Calculated properties

At the level of a mean-field microkinetic model on optB88-vdW//rev-vdW-DF2 (worse than guessing on published processes), Cu deposited on Cu(111) by thermal ALD, [Cu(iPr-amd)]2 dose followed by CH₃CH(CH₃)OH dose (doses: 10 Pa for 2 s then 100 Pa for 10 s, with 5 s purges, iPr-amd: N,N'-diisopropylacetamidinate) (remark: this model missed its lab check; the precursor already loosens a ligand as it lands; the model has no sink for the precursor's carbon, so any that stays limits growth; unlimited, CVD-like growth from an endless supply of gas) shows a net Cu growth per cycle (100 °C) of 13 atoms/nm², a net Cu growth per cycle (200 °C) of 440 atoms/nm² and a net Cu growth per cycle (300 °C) of 8400 atoms/nm². At the RPBE + harmonic transition-state theory on rescaled r²SCAN geometries and vibrations level, an excess helium atom in a-WSi₂ (avg. over cells, w/o tunneling) (remark: not checked against measurements; a most stable site has a host atom moved to another place, and a lower one may have been missed; for H in metallic glasses such barriers are mostly above the measured ones; a learned potential made the glass; may be off by several orders of magnitude) shows a log10 of the diffusivity in m²/s (25 °C) of -48.4, a log10 of the diffusivity in m²/s (100 °C) of -40.0 and a log10 of the diffusivity in m²/s (400 °C) of -25.1. According to HSE06, an N atom (bonded to 3 Si at 1.70 to 1.77 Å; 5.2 Å from the defect's centre; 4.0 Å into the amorphous Si3N4 from the interface at the metal face (0001) of Al0.25Ga0.75N) at an N vacancy (charge -1; 1.2 Å into the amorphous Si3N4 from the interface at the metal face (0001) of Al0.25Ga0.75N) in a stack of Si₃N₄ on polar Al₀.₂₅Ga₀.₇₅N surfaces (remark: one small model of the interface) has an intrinsic-atomic-orbital (IAO) charge of N (ground state) of -1.11 e. At the PBEsol on HSE06 geometries level, B on C's site next to O on C's site in C (Fd-3m) (charge 0, spin 1/2, about Cs symmetry, nucleus: C with 4 C at 1.48 to 1.55 Å, 1.48 Å from the atom with the most spin) shows an isotropic ¹³C hyperfine coupling a of -20.3 MHz, an axial ¹³C hyperfine coupling b (A∥ = a + 2b) of 1.22 MHz and a net spin on the atom (in its Voronoi cell) of 0.004 electrons. At the r²SCAN ΔSCF level, an In atom (neighbours O at 2.04, 2.09, 2.14, 2.16 and 2.29 Å; nearest metal In at 3.07 Å; 2.15 Å from the defect) at an O vacancy (charge +2; the missing O was bonded to 3 In; nearest metals In at 2.1 Å, In at 2.3 Å, In at 2.4 Å, In at 3.0 Å and In at 3.2 Å) in amorphous InGaZnO_x (In/Ga/Zn molar ratio 5/1/6) (remark: not checked against measurements; a learned potential made the glass; without the cell's charged background, about 0.2 eV higher per unit of positive charge) shows a core-level In 3d binding-energy shift (relative to its element's mean in the defect-free film) of 0.18 eV. At the ωB97M-V//ωB97X-D3(BJ) level, the gas-phase ligand exchange AlH(CH3)2 + GeH4 → AlH2(CH3) + GeH3CH3 (remark: not checked against measurements) shows an activation enthalpy at 298 K (from separated reactants, singlet path) of 113.4 kJ/mol. At the PBEsol on r²SCAN geometries level, Cd on Pt's site in PtAl2 (Fm-3m) (remark: not checked against measurements) shows a solution energy (against bulk Cd and bulk Pt) of 3.06 eV. According to PBEsol on HSE06 geometries, Mn in an interstitial position in zincblende SiGe (an ordered alloy, charge 0, spin 3/2, about C3v symmetry, nucleus: Mn with 4 Si at 2.43 to 2.53 Å and 6 Ge at 2.77 to 2.86 Å, part of the defect and with the most spin) (remark: transition-metal guests' couplings missed their lab check; the ground state is unsure; the orbital term is left out, and may be large) has an isotropic ⁵⁵Mn hyperfine coupling a of -99.4 MHz and an axial ⁵⁵Mn hyperfine coupling b (A∥ = a + 2b) of 11.7 MHz. According to HSE06, indium on the phosphorus site near the Al₂O₃/indium-terminated InP(001) interface (1.1 Å into the InP from interface 2, the lower cation-terminated (001) face of InP against Al2O3, at a site bonded to 4 In) (remark: one site in one model) has a net spin moment (charge state +4) of 0.00 μB, a length of the In atom's shortest bond, to O (charge state +4) of 2.114 Å and an intrinsic atomic orbital (IAO) charge of the In atom (charge state +4) of 0.67 e. At the r2SCAN level, a Pd substitutional on Rh in RhSi (Pnma) (remark: not checked against measurements) shows a solution energy (against bulk Pd and bulk Rh) of 0.53 eV. According to HSE06 ΔSCF on r²SCAN+rVV10 geometries, an O atom (in C2H7GaNO; bonded to H and Ga) of the adsorbed product of the step O-Ga(NMe2)2* + H2O → O-Ga(NMe2)(OH)* + HNMe2 (earlier: Ga(NMe2)3 monomer binds at O-H and loses NMe2 as HNMe2) on hydroxylated wurtzite ZnO(0001), with 5.6 bridging OH per nm² (coverage 0.92 per nm²) (remark: not checked against measurements; the slab has an unscreened polarization field; the product may have lower forms) has a core-level O 1s binding-energy shift (relative to O bonded to 2 H in gaseous H2O) of -5.58 eV. At the r²SCAN-D4//ωB97X-D3(BJ) level, the gas-phase dissociative ionization e⁻ + PH(NEtMe)2 → P(NEtMe)2 + H⁺ + 2 e⁻ (remark: not checked against measurements) shows a thermochemical threshold energy at 0 K of 16.67 eV. At the HSE06 on r²SCAN geometries level, a Zn atom (bonded to 5 O; to 4 O without the defect; 2.61 Å from the defect) at interstitial H (charge +1; as a hydroxyl; nearest metals Ga at 2.5 Å, Zn at 2.6 Å, Zn at 2.8 Å, In at 2.9 Å and In at 2.9 Å) in amorphous InGaZnO_x (In/Ga/Zn molar ratio 2/3/1) (remark: such values missed their lab check; a learned potential made the glass) shows a quadrupole coupling C_Q of ⁶⁷Zn of 21.9 MHz. At the r²SCAN ΔSCF on r²SCAN+rVV10 geometries level, an N atom (bonded to H and 2 C, and to Hf of the surface) of intact adsorbed HNMe2 on fluorinated monoclinic HfO2(-111), with 18.3 F per nm² (coverage 0.76 per nm²) (remark: not checked against measurements; the surface is metastable, as it has a lower form; a bond of the surface opens) shows a core-level N 1s binding-energy shift (relative to N bonded to H and 2 C in gaseous HNMe2) of 1.29 eV, an initial-state part of the N 1s shift (relative to N bonded to H and 2 C in gaseous HNMe2) of 3.00 eV and a final-state (screening) part of the N 1s shift (relative to N bonded to H and 2 C in gaseous HNMe2) of -1.71 eV. At the HSE06 ΔSCF on r²SCAN geometries level, an In atom (with a share of the trapped electrons; neighbours O at 2.17, 2.24, 2.25 and 2.26 Å; nearest metal In at 2.86 Å; 1.8 Å from the defect) at an O vacancy with one H 2.1 Å away (charge -1; as H on metal; the missing O was bonded to 3 In; the metals nearest to the vacant site are In at 1.7 Å, In at 1.8 Å, In at 2.2 Å, In at 3.6 Å and In at 3.9 Å) in amorphous InZnO_x (In/Zn = 5/1) (remark: not checked against measurements; a learned potential made the glass; the structure isn't a minimum in HSE06; metals trap two of the electrons, and in HSE06 such forms are almost never as stable as charge +1; without the cell's charged background, about 0.2 eV higher per unit of positive charge) shows a core-level In 3d binding-energy shift (relative to its element's mean in the defect-free film) of 0.03 eV. At the HSE06 level, a V_O defect in the vicinity of the interface between HfO₂/SiO₂ and Si₀.₇₅Ge₀.₂₅(001) coherently strained to Si (depth 2.5 Å into a-SiO₂ above interface 1, the upper Si₀.₇₅Ge₀.₂₅(001) face, bonded to 2 Si) (remark: one site in one model; one charge is only metastable; this method missed its lab check; includes rebonding) shows a mass-weighted displacement ΔQ between the charge states (+2/0) of 18.4 amu^½ Å. According to RPBE, CdSe (F4̄3m) has a lattice constant a of 6.284 Å. In the lab, it shows a = 6.08 Å (zincblende, 300 K). According to ωB97M-V/SMD//B3LYP-D4 with no outer waters, the aqueous conversion of [Co(NO3)3(H2O)3]⁻ (octahedral, quartet, ligand bound by 3 O) to [Co(NO3)3(H2O)]⁻ (capped trigonal prismatic, quartet, ligand bound by 6 O) (balanced by liquid water; ligand, in any protonation state: nitrate) (remark: not checked against measurements) has a standard Gibbs energy change at 25 °C of -11.7 kJ/mol. According to HSE06 on r²SCAN geometries, an O atom (bonded to 3 Ga; 2.56 Å from the defect) at interstitial H (charge -1; as H on metal; nearest metals Zn at 1.7 Å, Ga at 1.8 Å, Zn at 2.6 Å, Ga at 2.7 Å and Zn at 2.7 Å) in amorphous GaZnO_x (Ga/Zn = 1/1) (remark: such values missed their lab check; a learned potential made the glass; usually not the lowest form at this charge) has a quadrupole coupling C_Q of ¹⁷O of 5.42 MHz. According to DD-PBE0 on HSE06 geometries, an Al substitutional on Sn complexed with a Ta substitutional on Sn in rutile SnO₂ (charge +1, spin 1/2, about Cs symmetry, nucleus: Al with 6 O at 1.91 to 2.11 Å, part of the defect, 2.03 Å from the atom with the most spin) (remark: the isotropic part lacks core polarization) has an isotropic ²⁷Al hyperfine coupling a of -16.7 MHz and an axial ²⁷Al hyperfine coupling b (A∥ = a + 2b) of 0.97 MHz. According to PBEsol ΔSCF on HSE06 geometries, an added F atom (bonded to 1 Si at 1.61 Å; 0.6 Å into the amorphous SiO2 from the interface) at a Si dangling bond (backed by three Si, a model of the Pb1 centre) with added F (charge 0; at the interface) in a stack of SiO₂ on (001) silicon (remark: atoms' shifts narrowly missed their lab check; one small model of the interface) has a core-level F 1s binding energy (from the valence band maximum of Si, calibrated to one measured line) of 685.41 eV. At the rev-vdW-DF2 level, H₂* → 2 H* over hfac-covered Rh(111) at an hfac density of 1.9 nm⁻² (1.57 nm² cell, hfac: hexafluoroacetylacetonate) shows a H-H distance in the transition state (breaking bond) of 1.18 Å, a magnitude of the transition state's imaginary frequency (rigid slab) of 721 cm-1 and a net Bader charge on the adsorbate in the transition state of 0.03 e. According to HSE06 at r²SCAN's lattice, H in an interstitial position in ZnTe (charge +1, C3v symmetry, local vibrational mode: the highest of 2, mainly a stretch of Te-H) has a harmonic wavenumber (64-site cell, one k-point) of 2041 cm-1. At the optB88-vdW//rev-vdW-DF2 level, HCl* → Cl* + H* on Cl-precovered Mo(110) (8.0 Cl atoms/nm²) (supercell area of 1.12 nm²) (remark: the same calculation in rev-vdW-DF2 missed its lab check on clean surfaces' barriers; an adsorbed state may be short-lived; the layer rearranges into a higher form than its reference, and a lower one may exist; the saddle is mainly another motion than the bond's breaking) shows an activation barrier from the adsorbed reactant of 0.40 eV.